Computed values

tetragonal Y₄Ir₂CuBr₂ (space group No. 139) / PBE / atomic volume: 24.3 Å³ per atom